Q: What does PBEsol give for silver atoms randomly occupying rhodium lattice sites in Rh in Fm-3m (12.0 defects per 100 lattice sites)?
A: The typical Ag–Ag nearest-neighbor distance is 2.70 Å, the typical d_NN(Ag→Rh) is 2.70 Å and the typical Rh–Rh nearest-neighbor distance is 2.63 Å.